H4MnP3NS6 (R3, no. 146) by PET-OMat-S (machine-learned potential) => K0 19 GPa
Ag2PdO2 (silver palladium oxide) (Immm, no. 71) by hybrid DFT (HSE06) => theoretical min. direct gap 2.261 eV
Mg3GeS2Se2 (Cmmm, no. 65) by PET-OMat-S (machine-learned potential) => enthalpy of formation -1.01 eV per atom
C6Cl4F8N2O6 (P-1, no. 2) by vdW-DF3-opt2 => theoretical min. direct gap 3.589 eV